trigonal Al2B3GaN6 [P3m1], Ge at the B position (site 2 of 3), site fraction 1/12 by r²SCAN -> lattice parameter along the a axis 2.899 Å, unit cell dimension c 14.17 Å, average nearest-neighbor distance at the 4-coordinate dopant site 1.921 Å, ΔV_atom/V_atom 3.185 %